{"formula": "tetragonal ordered InSe0.5S0.5", "sg": "P4/mmm", "case": "superlattice, 3/3 stacking", "xc": "PBEsol", "density of states within about 0.4 eV of the Fermi level [states/eV per atom]": 0.456}
{"formula": "Mn4Al2InGa", "sg": "P4/mmm", "case": "1 + 1 superlattice", "xc": "rVV10", "density of states within about 0.4 eV of the Fermi level [states/eV per atom]": 0.567, "spin polarisation near the Fermi level [%]": -33.21, "shear modulus (Hill average) [GPa]": 70.75, "Young's modulus (Hill average) [GPa]": 178.7, "elastic constant C11 [GPa]": 204.2, "elastic constant C12 [GPa]": 104.4}
{"formula": "tetragonal LaPd2SbAs", "sg": "P4/nmm", "xc": "PBEsol", "density of states within about 0.4 eV of the Fermi level [states/eV per atom]": 0.367}
{"formula": "Pd2NiPtSi2", "sg": "P-4m2", "case": "1 + 1 superlattice", "xc": "MN12-SX", "density of states within about 0.4 eV of the Fermi level [states/eV per atom]": 0.132}
{"formula": "orthorhombic NbAgIrCu", "sg": "Pmmm", "xc": "PBEsol", "density of states within about 0.4 eV of the Fermi level [states/eV per atom]": 0.817}
{"formula": "cubic SrGeO3", "sg": "Pm-3m", "xc": "PBEsol", "density of states within about 0.4 eV of the Fermi level [states/eV per atom]": 0.175}
{"formula": "monoclinic CuNiZn2Ge", "sg": "P2/c", "case": "superlattice, 2/2 stacking", "xc": "SOGGA11", "density of states within about 0.4 eV of the Fermi level [states/eV per atom]": 0.274}
{"formula": "TaZrInGa", "sg": "P4mm", "xc": "LDA", "density of states within about 0.4 eV of the Fermi level [states/eV per atom]": 0.515}
{"formula": "rhombohedral TaRhCuPt3", "sg": "R3m", "xc": "WC", "density of states within about 0.4 eV of the Fermi level [states/eV per atom]": 0.779}
{"formula": "hexagonal MnB2", "sg": "P6/mmm", "xc": "BEEF-vdW", "remark": "not the ground state", "density of states within about 0.4 eV of the Fermi level [states/eV per atom]": 0.373, "spin polarisation near the Fermi level [%]": -0.40, "largest spin moment on one atom [μB]": 1.853, "magnetocrystalline anisotropy (positive for an easy axis) [meV/atom]": -0.102, "magnetocrystalline anisotropy per volume (positive for an easy axis) [MJ/m³]": -2.159, "orbital moment of the most magnetic element [μB]": 0.003, "measured": "ordered moment 2.6 μB (for Mn, 77 K)"}
{"formula": "rhombohedral Au2NiRhO4", "sg": "R-3m", "case": "superlattice, 2/2 stacking", "xc": "r2SCAN", "density of states within about 0.4 eV of the Fermi level [states/eV per atom]": 0.319, "spin polarisation near the Fermi level [%]": 52.47, "largest spin moment on one atom [μB]": 1.180}
{"formula": "Cu2Zn2Ge", "sg": "P-3m1", "xc": "PBEsol", "density of states within about 0.4 eV of the Fermi level [states/eV per atom]": 0.238, "highest zone-centre vibration of the computed cell [cm⁻¹]": 233.4}